Simulation summary

When Co4Pd intermetallic (space group C2/m, monoclinic) is calculated with MACE-MPA-0 (machine-learned potential), the average volume per atom is 12 Å³ per atom.

We ran PET-MAD-S 1.6 (machine-learned potential) on the zirconium niobium nitride ZrNb3N4 (space group I4/mmm, tetragonal) and found that its average volume per atom is 11 Å³ per atom.

We ran PBEsol+DMFT on BaSrCuO2Se (space group I4/mmm) (+1.5% biaxial strain in the (001) plane, other dimensions held) and found that its calculated energy band gap is 0.0 eV.

When HgPbS2 (space group Cm) is calculated with BEEF-vdW, the formation energy from the elements is -0.2 eV per atom.

When AlBNAs (space group R3m) is calculated with PET-OMAD-S (machine-learned potential), the average volume per atom is 12 Å³ per atom.

When Y2CN2O2 (space group P63/mmc, hexagonal) is calculated with r2SCAN, the lattice constant a is 3.707 Å, the lattice parameter c is 16.37 Å, the D_calc is 4.259 g cm⁻³, the average nearest-neighbor distance is 1.797 Å, the shortest O nearest-neighbour distance is 2.225 Å and the d_max from O to its first coordination shell is 2.296 Å.

We ran HISS on the magnesium hafnium oxide Mg6HfO8 (space group Fm-3m, cubic) and found that its softest optical mode frequency at q = 0 (negative if unstable) is 161.3 cm^-1.

We ran HSE06 on the titanium zinc indium phosphide Ti4ZnInP2 (space group P-6m2, hexagonal) and found that its average volume per atom is 17 Å³ per atom.